DFT results

PBE0@PBE predicts that orthorhombic GeSi2O6 [C222] (uniaxial strain ∥ [001]: -2%) has a calculated Eg^dir of 7.074 eV.

DFT (PBE) predicts that orthorhombic titanium monosilicide [Cmmm] has a volume of 15 Å3/atom.

SevenNet-l3i5 (machine-learned potential) gives ScAlO3 [I4/mcm] a ΔHf of -3.1 eV/atom.

DFT (PBE) gives rhombohedral SnGe5Si2 [R3m] (under 1.5 GPa) a lattice parameter a of 4.069 Å, a unit-cell edge length c of 39.88 Å, a mass per unit volume of 4.688 g cm⁻³, an average distance from each atom to its closest neighbor of 2.450 Å, a distance from germanium to the closest atom in its first coordination shell of 2.466 Å and a distance from germanium to the furthest atom in its first coordination sphere of 2.656 Å.